| formula | case | functional | remark | result |
|---|---|---|---|---|
| bare W(110) | FC6H4NH2 adsorbed, 1.13 nm² cell, gas at 10 Pa | transition-state theory on optB88-vdW//r²SCAN+rVV10 | not checked against measurements | log10(θ) at adsorption-desorption equilibrium for the intact molecule, 250 °C, reactions ignored 0.0 |
| amorphous Si₃N₄, surface groups: 4.3 NH₂/nm² + 4.3 NH/nm² | bis(tert-butylimido)bis(dimethylamido)molybdenum adsorbed, A = 2.33 nm², P = 10 Pa | transition-state theory on ωB97M-V//r²SCAN+rVV10 | not checked against measurements; one patch of a glass that a learned potential made; the slab has a lower form | log10(θ) at adsorption-desorption equilibrium for the intact molecule, 250 °C, reactions ignored -4.3 |
| amorphous SiO2 with 4.1 OH per nm² | tetrakis(dimethylamido)hafnium adsorbed on a full inhibitor layer of bis(dimethylamino)dimethylsilane (bound by SiMe2(NMe2)2 + H* → SiC4H12N* + C2H7N; 2.1 per nm²), less one molecule per cell,, 1.45 nm² cell, gas at 10 Pa | transition-state theory on optB88-vdW//r²SCAN+rVV10 | not checked against measurements; one patch of a glass that a learned potential made; the reference layer relaxed to a lower form; the slab has a lower form; with estimated vibrations | log10(θ) at adsorption-desorption equilibrium for the intact molecule, 250 °C, reactions ignored -5.3 |
| amorphous Al₂O₃ surface with an OH density of 7.2 nm⁻² | Mo(CO)6 adsorbed on a full inhibitor layer of butyl(dimethylamino)dimethylsilane (bound by SiMe2(nBu)(NMe2) + H* → SiC6H15* + C2H7N; 2.7 per nm²), less one molecule per cell,, A = 1.11 nm², P = 10 Pa | transition-state theory on r²SCAN+rVV10 | not checked against measurements; one patch of a glass that a learned potential made; the reference layer relaxed to a lower form; the slab has a lower form; with estimated vibrations | log10(θ) at adsorption-desorption equilibrium for the intact molecule, 250 °C, reactions ignored -8.8 |
| bare Cu(111) surface | bis(ethylcyclopentadienyl)ruthenium adsorbed on a full inhibitor layer of HCOOH (bound by HCOOH → CHO2* + ½ H2; 6.7 per nm²), less one molecule per cell,, A = 1.48 nm², P = 10 Pa | transition-state theory on rev-vdW-DF2//r²SCAN+rVV10 | not checked against measurements; with estimated vibrations | log10(θ) at adsorption-desorption equilibrium for the intact molecule, 250 °C, reactions ignored -7.1 |
| amorphous TiO₂ surface with an OH density of 4.1 nm⁻² | MoCl5 adsorbed on a full inhibitor layer of 3-hexyne (bound by hexyne + H* → C6H11*; 2.7 per nm²), A = 1.46 nm², P = 10 Pa | transition-state theory on optB88-vdW//r²SCAN+rVV10 | not checked against measurements; one patch of a glass that a learned potential made; with estimated vibrations | log10(θ) at adsorption-desorption equilibrium for the intact molecule, 400 °C, reactions ignored -7.6 |
| bare Pt(111) surface | bis(ethylbenzene)molybdenum adsorbed, A = 1.07 nm², P = 10 Pa | transition-state theory on rev-vdW-DF2//r²SCAN+rVV10 | this method missed its lab check on desorption; a structure isn't fully relaxed; crowded by its periodic images; its electronic state is in doubt; the adsorbed molecule has a nearly broken bond | log10(θ) at adsorption-desorption equilibrium for the intact molecule, 250 °C, reactions ignored 0.0 |
| bare Mo(110) surface | trimethylamine adsorbed, A = 1.12 nm², P = 10 Pa | transition-state theory on r²SCAN+rVV10 | - | log10(θ) at adsorption-desorption equilibrium for the intact molecule, 250 °C, reactions ignored -0.4 |
| bare TiN(100) | H2 adsorbed on a full inhibitor layer of ethanol (bound by EtOH → C2H5O* + ½ H2; 6.7 per nm²), 1.78 nm² cell, gas at 10 Pa | transition-state theory on r²SCAN+rVV10 | this method missed its lab check on layers' densities and losses | log10(θ) at adsorption-desorption equilibrium for the intact molecule, 250 °C, reactions ignored -10.5 |
| bare C54 TiSi₂(001) surface | tetrakis(dimethylamido)hafnium adsorbed on a full inhibitor layer of trimethoxy(propyl)silane (bound by Si(nPr)(OMe)3 → SiC5H13O2* + CH3O*; 1.3 per nm²), A = 1.57 nm², P = 10 Pa | transition-state theory on r²SCAN+rVV10 | not checked against measurements; the slab has a lower form; with estimated vibrations | log10(θ) at adsorption-desorption equilibrium for the intact molecule, 250 °C, reactions ignored -8.5 |
| amorphous Ta₂O₅ surface with an OH density of 4.7 nm⁻² | (2,4-dimethylpentadienyl)(ethylcyclopentadienyl)ruthenium adsorbed, A = 1.27 nm², P = 10 Pa | transition-state theory on rev-vdW-DF2//r²SCAN+rVV10 | not checked against measurements; one patch of a glass that a learned potential made; the slab has a lower form | log10(θ) at adsorption-desorption equilibrium for the intact molecule, 250 °C, reactions ignored -4.0 |
| disordered RuO₂/Ru(0001) with 3.8 OH nm⁻², a stand-in for ruthenium's native oxide | acetic acid adsorbed, A = 1.57 nm², P = 10 Pa | transition-state theory on rev-vdW-DF2//r²SCAN+rVV10 | not checked against measurements; its electronic state is in doubt; one patch of a glass that a learned potential made | log10(θ) at adsorption-desorption equilibrium for the intact molecule, 250 °C, reactions ignored -2.2 |
| bare Ru(0001) | tetrakis(dimethylamido)hafnium adsorbed on a full inhibitor layer of isopropanol (bound by iPrOH → C3H7O* + ½ H2; 3.8 per nm²), less one molecule per cell,, 1.57 nm² cell, gas at 10 Pa | transition-state theory on rev-vdW-DF2//r²SCAN+rVV10 | not checked against measurements; it binds more strongly between the inhibitors; rates may be too high at low temperature; the inhibitors move aside, over an unknown barrier; with estimated vibrations | log10(θ) at adsorption-desorption equilibrium for the intact molecule, 250 °C, reactions ignored -15.7 |
| hydroxylated m-ZrO₂(-111) with 4.5 × 10¹⁴ bridging OH/cm² | trimethoxy(propyl)silane adsorbed, A = 1.33 nm², P = 10 Pa | transition-state theory on optB88-vdW//r²SCAN+rVV10 | not checked against measurements; includes a rearrangement of the surface | log10(θ) at adsorption-desorption equilibrium for the intact molecule, 250 °C, reactions ignored -0.8 |
| amorphous HfO₂ surface with an OH density of 6.7 nm⁻² | MoO2Cl2 adsorbed on a full inhibitor layer of trimethoxy(propyl)silane (bound by Si(nPr)(OMe)3 + H* → SiC5H13O2* + CH4O; 2.5 per nm²), less one molecule per cell,, A = 1.19 nm², P = 10 Pa | transition-state theory on rev-vdW-DF2//r²SCAN+rVV10 | not checked against measurements; one patch of a glass that a learned potential made; with estimated vibrations | log10(θ) at adsorption-desorption equilibrium for the intact molecule, 400 °C, reactions ignored -3.5 |
| Co native oxide surface model: wurtzite CoO(0001), 5.7 OH/nm², all bridging | MoCl5 adsorbed on a full inhibitor layer of acetic acid (bound by AcOH + OH* → C2H3O2* + H2O; 5.7 per nm²), A = 1.40 nm², P = 10 Pa | transition-state theory on optB88-vdW//r²SCAN+rVV10 | not checked against measurements; its electronic state is in doubt; the adsorbed precursor is ionized, so this holds only at about one per cell; this method nearly closes the oxide's gap; with estimated vibrations | log10(θ) at adsorption-desorption equilibrium for the intact molecule, 400 °C, reactions ignored -5.2 |